| Crystal | Space group | System | Method | Remark | Result |
|---|---|---|---|---|---|
| gaseous Ni(MeCp)⁻ | - | triplet, anion of: (methylcyclopentadienyl)nickel | r2SCAN-D4//ωB97X-D3(BJ) | the singlet is spin-contaminated, so the true gap is probably about twice this; a ground state's spin is unsure | E(singlet) − E(triplet) 0.16 eV |
| gas-phase reaction YCp3(OH2) → YCp3 + H2O | - | - | a collision-limit estimate on PBE0-D3(BJ) | not checked against measurements | maximum possible log10 k∞ at 200 °C, k∞ in s⁻¹ 10.9; maximum possible log10 k∞ at 300 °C, k∞ in s⁻¹ 11.8; maximum possible log10 k∞ at 400 °C, k∞ in s⁻¹ 12.3 |
| gas-phase EI fragmentation CoH₂ + e⁻ → [CoH]⁺ + H + 2e⁻ | - | - | PBE0-D3(BJ)//ωB97X-D3(BJ) | not checked against measurements | thermochemical reaction threshold ΔE(0 K) 10.31 eV |
| Ga-doped tetragonal (P42/nmc) Hf₀.₅Zr₀.₅O₂ with Ga on 6.25% of cation sites and compensating vacancies on 1.56% of O sites | - | film constrained in plane to the (001) net of the polar phase, biaxially strained by 0%, own lowest-energy orientation, alloy modeled by one Hf₁₅Zr₁₅Ga₂O₆₃ SQS | DFT-LDA | not checked against measurements; the tetragonal cell is distorted, and is tetragonal only on average | ⟨ε_∞⟩ 5.27 |
| added Ca atom in a-AlN | - | charge q = +2, E_F − E_VBM = E_g/2, mean of the per-cell minimum-energy sites | HSE06 on r2SCAN geometries | not checked against measurements; a learned potential made the glass | formation energy with μ_Ca set to the energy of an isolated Ca atom -2.28 eV |
| methylated amorphous SiO₂ with 2.8 Si-CH₃/nm² and 1.4 OH/nm² (model of SiOCH) | - | bis(acetylacetonato)dicarbonylruthenium adsorbed on a full inhibitor layer of bis(dimethylamino)dimethylsilane (bound by SiMe2(NMe2)2 + H* → SiC4H12N* + C2H7N; 0.7 per nm²), 1.45 nm² periodic slab model | r2SCAN+rVV10 | not checked against measurements; one patch of a glass that a learned potential made; the slab may have a lower form | molecular adsorption energy, E(surface + molecule) − E(surface) − E(molecule) -0.82 eV |
| monoclinic HfO₂ | P2₁/c | arsenic substituting for oxygen (As_O), 3-fold O site, q = -1, As relaxed off-site, 1e20 cm⁻³ defects, no phonon-carrier scattering, isotropic average | r2SCAN + T-matrix and Boltzmann transport | this method missed its lab check on dopants that give free carriers; the defect's scattering is probably a little low; the host's anharmonic force constants fit less well than usual | κ_lat at 300 K with the defect modeled as a pure force-constant perturbation 9.57 W/(m·K) |
| Ta(CH₃)₂ surface species on an Al₃Ta(110) slab with aluminum termination | - | - | r2SCAN+rVV10//rev-vdW-DF2 | the same calculation in rev-vdW-DF2 missed its lab check | formation energy relative to Ta(s), CH₄(g) and H₂(g) 1.92 eV |
| α-Si₃N₄ | - | lanthanum substituting for silicon (La_Si), Wyckoff position 6c, coordinated by 4 N at an average distance of 1.74 Å | DD-RSH-CAM | less sure for a partly filled d or f shell; the carriers may be the host's own; this method missed its lab check | (0/−1) thermodynamic transition level above the valence band edge 3.09 eV; (0/−1) thermodynamic transition level below the conduction band edge 4.17 eV |
| hydroxyl-terminated bixbyite Y₂O₃(111) with 3.1 bridging OH groups per square nanometer | - | surface O atom (bonded to 4 Y; 1.8 Å below the surface's top heavy atom; one of 12 alike) | r2SCAN ΔSCF on r2SCAN+rVV10 geometries | its lab check passed, but had no case like this | E_B(O 1s) (E_vac = 0, calibrated to one experimental line) 532.79 eV; ΔBE(O 1s) vs. the substrate peak -0.10 eV; initial-state term of ΔE_B(O 1s) relative to the substrate line -0.24 eV; final-state term of ΔE_B(O 1s) relative to the substrate peak 0.14 eV |
| ordered Sc₀.₁₂₅Al₀.₈₇₅N | Cm | tantalum substituting for aluminum (Ta_Al), ordered alloy, Wyckoff position 2a, coordinated by 4 N at an average distance of 1.91 Å, chemical potentials referenced to the elemental phases | rev-vdW-DF2 with HSE06 band edges | not checked against measurements | energy of defect formation with the Fermi level at the gap centre 2.01 eV; equilibrium charge state for a mid-gap Fermi level 2 e |
| SiH2(NEt2)2 adsorbed on Mo(110), with half a layer of O in threefold hollows (2×1) | - | adsorbed as the whole molecule, 0.55 per square nanometre | r2SCAN+rVV10 | at best metastable, as a reacted form is lower in r2SCAN+rVV10 | shortest H-Mo bond length between adsorbate and surface 1.94 Å; largest change in Si–H bond distance upon adsorption 0.153 Å; largest change in Si–N bond distance upon adsorption -0.024 Å; largest change in C–N bond distance upon adsorption 0.011 Å |